## TaRh2Al intermetallic (P4/mmm)
rSCAN results
density of states within about 0.4 eV of the Fermi level: 0.489 states/eV per atom

## zirconium niobium tin germanide Zr2Nb2SnGe (Cmcm)
rVV10 results
density of states within about 0.4 eV of the Fermi level: 0.583 states/eV per atom

## niobium tantalum germanide NbTaGe (Fmmm)
PBEsol results
density of states within about 0.4 eV of the Fermi level: 0.554 states/eV per atom
highest zone-centre vibration of the computed cell: 276.7 cm⁻¹

## Sr2Ni2InSn5 intermetallic (Amm2)
r²SCAN results
density of states within about 0.4 eV of the Fermi level: 0.356 states/eV per atom
highest zone-centre vibration of the computed cell: 222.5 cm⁻¹

## Sc3Ni6Zn2In intermetallic (Immm)
HSE06 results
density of states within about 0.4 eV of the Fermi level: 0.503 states/eV per atom
energy of mixing from ScNi2In and ScNi2Zn in the Fm-3m structure: 8.401 meV/atom

## TaNbNi intermetallic (Cmmm)
PBEsol results
density of states within about 0.4 eV of the Fermi level: 0.854 states/eV per atom
shear modulus (Hill average): 68.84 GPa
Young's modulus (Hill average): 186.1 GPa
highest zone-centre vibration of the computed cell: 244.5 cm⁻¹
energy of mixing from Ta2Ni and Nb2Ni in the Fmmm structure: -1.635 meV/atom
Poisson's ratio (Hill average): 0.351

## Ti2CO (P-3m1), on the lattice of Ti2CN
WC results
density of states within about 0.4 eV of the Fermi level: 0.488 states/eV per atom

## W3Ta intermetallic (R-3m)
PBEsol results
density of states within about 0.4 eV of the Fermi level: 0.396 states/eV per atom
highest zone-centre vibration of the computed cell: 205.6 cm⁻¹

## RhNiIn2 intermetallic (P4/mmm)
HSE06 results
density of states within about 0.4 eV of the Fermi level: 0.390 states/eV per atom
highest zone-centre vibration of the computed cell: 221.5 cm⁻¹

## AsBeCdSb3Sn2 (Cm)
LDA results
density of states within about 0.4 eV of the Fermi level: 0.138 states/eV per atom

## titanium silicide TiSi2 (P21/m)
AM05 results
density of states within about 0.4 eV of the Fermi level: 0.291 states/eV per atom

## tin lead tungsten sulfide SnPbW2S8 (P1)
optB88-vdW results
density of states within about 0.4 eV of the Fermi level: 0.460 states/eV per atom

## platinum ruthenium nickel silicide PtRuNi2Si2 (P4mm)
rev-vdW-DF2 results
density of states within about 0.4 eV of the Fermi level: 0.758 states/eV per atom

## La2Co3Ni intermetallic (R-3m)
PBEsol results
density of states within about 0.4 eV of the Fermi level: 1.043 states/eV per atom
spin polarisation near the Fermi level: -34.53 %
shear modulus (Hill average): 22.24 GPa
Young's modulus (Hill average): 62.59 GPa
elastic constant C11: 163.5 GPa
elastic constant C12: 128.8 GPa

## V4MoAl intermetallic (P4/mmm)
WC results
density of states within about 0.4 eV of the Fermi level: 0.987 states/eV per atom

## Y3ZnAlIn intermetallic (I4/mmm)
r²SCAN+SOC results
density of states within about 0.4 eV of the Fermi level: 0.519 states/eV per atom
energy of mixing from Y3ZnAl2 and Y3ZnIn2 in the P4/mmm structure: 10.56 meV/atom

## strontium calcium cobalt silicide Sr2CaCo3Si6 (C2/m)
optB86b-vdW results
density of states within about 0.4 eV of the Fermi level: 0.707 states/eV per atom

## Mg2ZrIn (C2/m)
r²SCAN+SOC results
density of states within about 0.4 eV of the Fermi level: 0.441 states/eV per atom

## NbCo2Cu intermetallic (Immm)
r²SCAN results
density of states within about 0.4 eV of the Fermi level: 0.497 states/eV per atom

## barium calcium niobium boride BaCaNb2B8 (Immm)
HSE06 results
density of states within about 0.4 eV of the Fermi level: 0.227 states/eV per atom

## molybdenum arsenide MoAs2 (Pa-3)
vdW-DF-C09 results
density of states within about 0.4 eV of the Fermi level: 0.828 states/eV per atom
spin polarisation near the Fermi level: 42.12 %
largest spin moment on one atom: 2.024 μB

## As2BeCdSb2Sn2 (Fmm2)
PBEsol results
density of states within about 0.4 eV of the Fermi level: 0.129 states/eV per atom
shear modulus (Hill average): 26.71 GPa
Young's modulus (Hill average): 68.68 GPa
highest zone-centre vibration of the computed cell: 492.1 cm⁻¹
energy of mixing from BeCdSn2As4 and BeCdSn2Sb4 in the I-42m structure: 21.52 meV/atom
Poisson's ratio (Hill average): 0.286

## Fe6Pt4NiPd intermetallic (I4/mmm)
optPBE-vdW results
density of states within about 0.4 eV of the Fermi level: 0.814 states/eV per atom
spin polarisation near the Fermi level: -47.38 %
largest spin moment on one atom: 2.885 μB
energy of mixing from Fe3Pt2Pd and Fe3Pt2Ni in the P4/mmm structure: 3.744 meV/atom

## Ca5NbO6 (C2/m), +2.4% uniaxial strain along [100], other dimensions held
optB86b-vdW results
density of states within about 0.4 eV of the Fermi level: 0.493 states/eV per atom